MgAl<sub>4</sub>O<sub>2</sub>N<sub>4</sub>H<sub>2</sub> (P-3m1) by r2SCAN+rVV10 -> formation energy from the elements -1.77 eV per atom
Ba2PdS2F2 (Cmcm) by r2SCAN+rVV10 -> formation energy from the elements -2.58 eV per atom